DFT results

We ran PET-MAD-S 1.6 (machine-learned potential) on N substituting for S (site 6 of 6) in TaSn4S6Se4 [P3m1] (1 in 18) (remark: doubtful: it includes the strain energy of another functional's geometry) and found that its ΔE_sub is 2.88 eV.

When the point defect La_Ba in tetragonal Ba2CuGa3Ge4 [P-4m2] (10% La) is calculated with r2SCAN (remark: doubtful), the D(E) averaged from about 0.4 eV below to about 0.4 eV above EF is 0.260 states/eV per atom.

When the (110) surface plane of tetragonal Cu5Al4 [I4/mmm] (16.7 Å film) is calculated with PBEsol, the γ_surf is 1.51 J/m².

When hexagonal MoTe2 [P-6m2] is calculated with HSE06, the calculated largest Eg near the Fermi energy is 1.266 eV and the calculated energy gap between occupied and unoccupied states is 1.266 eV. Measurements on MoTe2 (P63/mmc) find a band gap of 1.0 eV (indirect, bulk).